Computed values

crystal	symmetry	case	method	remark	result
Nb3WO6	R3	-	mBEEF	-	density of states within about 0.2 eV of the Fermi energy 0.668 states/eV per atom
Zr₆PtSe₂	P6̄2m, no. 189	-	r²SCAN	-	density of states within about 0.2 eV of the Fermi energy 0.449 states/eV per atom
CaIn2Te4	I422	-3% biaxial strain in the (001) plane	HSEsol	-	calculated E_g 1.29 eV
CH₇N₇O₄	Pc, no. 7	+3.6% biaxial strain in the (001) plane, other dimensions held	r2SCAN+D4	doubtful	m_e* 7.41 m₀